Calculated properties

| Crystal | System | Functional | Remark | Result |
|---|---|---|---|---|
| PbZrO₃ perovskite | space group R3c, zero stress, pseudocubic axes with a ≤ b ≤ c | DFT (PBEsol) | not checked against measurements; the cell is polar, so this may be a frozen ferroelectric's response | ionic polarization from formal charges 41.8 μC/cm² |
| hydroxylated β-Ga₂O₃(010) surface with 5.8 terminal and 5.8 bridging OH groups per nm² | Ga atom (in GaHO; bonded to O, and to 4 O of the surface) of the adsorbed product of the step (O)2GaEt* + H2O → (O)2Ga(OH)* + C2H6 (earlier: GaEt3 binds at O-H and loses Et as C2H6, then the grafted group loses Et as C2H6 to another O-H), surface concentration Γ = 0.73 nm⁻² | HSE06 ΔSCF on r2SCAN+rVV10 geometries | its lab check passed, but had no case like this; its calibration, in a metal, may not carry over; the product may have lower forms | core-level Ga 2p3/2 binding energy (from the vacuum level of the adsorbate-free surface, calibrated to one measured line) 1122.61 eV |
| the first intermediate in the aqueous cleavage of the Si-O bond of Si(OSiH3)2(NH2)-OSiH3 (a cluster model of silicon oxynitride) by HF | 3 further explicit waters, etchant at 1 mol/L, associative path; at this point: adduct | ωB97M-V/SMD//B3LYP-D4 | - | Si-O Wiberg bond order (bond to the leaving group) 0.68; intrinsic atomic orbital charge on the central Si 1.89 e; intrinsic atomic orbital charge on the leaving O -1.00 e; Si-F Wiberg bond order (new bond) 0.48 |
| CCHCHCO on the (0001) surface of ruthenium | - | rev-vdW-DF2 | this method missed its lab check | formation energy (against CH4(g), H2O(g) and H2(g)) 3.58 eV |